{"formula": "Y3PtZn2", "sg": "P-3m1", "xc": "PET-OMAD-S (machine-learned potential)", "remark": "without LO-TO splitting", "highest zone-center phonon [cm-1]": 174}
{"formula": "Y2ScInN4", "sg": "Pmm2", "case": "(100) surface, 11.9 Å film", "xc": "HSE", "surface energy [J/m2]": 0.97}